Computed values

near-interfacial O vacancy in the am-Al₂O₃/SnO(001) heterostructure, within a-Al₂O₃, 2.6 Å beyond interface 2, first shell of 3 Al | TASK (remark: one site in one model; shallow levels aren't counted) | stable charge across the gap of SnO: 0.00 e